ZnBa2Ge2O7 (P-421m) by r2SCAN meta-GGA => lattice thermal conductivity along the a axis at 300 K from the Boltzmann transport equation with r2SCAN 2.46 W/mK, phonon thermal conductivity along b at 300 K from r²SCAN Boltzmann transport calculations 2.46 W/mK, phonon thermal conductivity along the c axis at 300 K from r2SCAN Boltzmann transport calculations 1.99 W/mK, phonon MFP at 50% of cumulative κL at 300 K from the Boltzmann transport equation with r2SCAN 42.2 nm, direction-averaged phonon thermal conductivity of the isotopically pure crystal at 300 K from the Boltzmann transport equation with r2SCAN 2.33 W/mK, proportion of heat-carrying phonon scattering due to four-phonon interactions in an r2SCAN BTE calculation at 300 K 10.4 %